{"formula": "ordered Hf1.5Ti0.5AlC", "sg": "No. 156", "case": "substitutional Nb impurity at the Ti site, 1/4 substitution", "xc": "PBEsol", "substitution energy [eV]": 0.1}
{"formula": "Ag2Cl5Na3", "sg": "No. 71", "case": "(010) face, 11.0 Å thick film", "xc": "PET-OMat-S (machine-learned potential)", "surface energy [J/m²]": 0.1}
{"formula": "ordered Cd0.5Mg0.25Zn0.25Te", "sg": "No. 111", "xc": "PBE+rVV10L", "remark": "doubtful: it includes the strain energy of another functional's geometry", "energy of mixing from CdZnTe2 and CdMgTe2 in the P-4m2 structure [meV/atom]": 2.871}
{"formula": "Mg2O3Zn", "sg": "No. 71", "case": "(001) face, 9.1 Å thick film", "xc": "rigid-ion Morse (force field)", "surface energy [J/m²]": 2.0}